DFT results

compound  symmetry  case  theory  remark  result
SrAs  P-6m2, No. 187  -  HSE  -  calculated widest gap near the Fermi level 0.567 eV; calculated gap between filled and empty levels 0.567 eV
α-La2W2O9  -  Se-on-W substitution (Se_W) (5-fold site), 1/4 substitution  DFT-LDA  -  calculated widest gap near the Fermi level 3.372 eV; calculated gap between filled and empty levels 3.372 eV
NbGa(001) surface  I41/amd, No. 141  14.8 Å slab  r2SCAN+SOC  doubtful: it includes the strain energy of another functional's geometry  surface energy 2.3 J/m²
TiVO4  Pmc21, No. 26  -  HSE  -  calculated band gap 2.3 eV
FeAg3C6N6  P-31m  P substituting for C, 1 in 12  HSE  -  net spin moment of the cell 1 μB; largest spin moment on one atom 0.982 μB
Cd3ZnTe4(110) surface  Pmc21, No. 26  8.6 Å slab  r2SCAN+rVV10  -  ionization potential 5.6 eV
Pd4AuSn(110) surface  C2/m, No. 12  7.1 Å slab  PET-MAD-S 1.6 (machine-learned potential)  -  surface energy 1.5 J/m²
TiTa2Nb6(001) surface  C2/m, No. 12  20.1 Å slab  r²SCAN  -  surface energy 2.7 J/m²
V11Pt(001) surface  Immm, No. 71  6.2 Å slab  HSE  -  calculated band gap 0.0 eV
FrRbO4  C2/m, No. 12  -  HSEsol  -  calculated band gap 0.0 eV
Nb3Au2(110) surface  I4/mmm, No. 139  4.8 Å slab  vdW-DF2  -  density of states within about 0.2 eV of the Fermi level 0.867 states/eV per atom
Nb2PtAl3(10-10) surface  P63/mmc, No. 194  9.0 Å slab  r²SCAN  -  density of states within about 0.2 eV of the Fermi level 0.620 states/eV per atom
tavorite-type LiPVO4F  -  -  HSE  -  calculated widest gap near the Fermi level 3.095 eV; calculated gap between filled and empty levels 3.095 eV
RuRhZnSn  F-43m  -  PET-OMAD-S (machine-learned potential)  without LO-TO splitting  highest zone-center phonon frequency 208 cm⁻¹
Ir4Ni  I4/m  (100) surface, 14.9 Å film  HSE  doubtful: it includes the strain energy of another functional's geometry  surface energy 3.4 J/m²
AgPS(100) surface  Pnma, No. 62  17.7 Å slab  r²SCAN  -  surface energy 0.3 J/m²
CdAs2  P41212  (001) surface, 15.4 Å film  r2SCAN+D3(BJ)  -  ionization potential 4.8 eV
B1 InP  -  Ag-on-In substitution (Ag_In), x_Ag = 12.5%  HSE03  -  density of states within about 0.4 eV of the Fermi level 0.400 states/eV per atom
MgHfAs2(11-20) surface  R3m, No. 160  9.5 Å slab  optB88-vdW  -  calculated band gap 0.0 eV
RuAg2Zn5  Fmmm  neutral Ag vacancy, 32-atom cell, from the pure elements  rVV10  doubtful: it includes the strain energy of another functional's geometry  formation energy 0.0 eV
Ta3TiC4  I4/mmm  (100) surface, 4.4 Å film  r²SCAN  -  surface energy 1.9 J/m²
Mg3ZnAl(110) surface  C2/m, No. 12  8.3 Å slab  rev-vdW-DF2  doubtful: it includes the strain energy of another functional's geometry  surface energy 0.8 J/m²
Sc3GeTe2  Fddd, No. 70  -  GGA-PBEsol  -  bulk modulus 73 GPa
Y5Co2Si  Fmmm  Fe substituting for Co (site 1 of 2), 1 in 8  r²SCAN  -  density of states within about 0.4 eV of the Fermi level 0.872 states/eV per atom; spin polarisation near the Fermi level -8.63 %; net spin moment of the cell 5.731 μB; largest spin moment on one atom 2.537 μB